DFT results

[hybrid DFT (HSE06)] O vacancy in the vicinity of the a-InGaZnO4/a-Al2O3 interface, a-Al2O3 side, 5.1 Å from interface 1, site with 4 Al nearest neighbors (remark: one site in one model; shallow levels aren't counted; a nearby site is lower; a lower state of another sort isn't counted; a lower structure may be missing): lowest-formation-energy charge state across the whole amorphous InGaZnO4 band gap = 2 e
[HISS] defect complex V_O + 2 F near the heterointerface of an amorphous SiO2 film on amorphous InGaZnO4, a-InGaZnO4 side of interface 2, d = 2.2 Å (remark: one site in one model; shallow levels aren't counted): lowest-formation-energy charge state across the whole amorphous InGaZnO4 band gap = 0.00 e
[DFT (r2SCAN)] O vacancy in the vicinity of the a-InGaZnO4/a-HfO2 interface, a-InGaZnO4 side of interface 1, d = 6.3 Å (remark: one site in one model; shallow levels aren't counted; a nearby site is lower; a lower state of another sort isn't counted; a lower structure may be missing): lowest-formation-energy charge state across the whole amorphous InGaZnO4 band gap = 2 e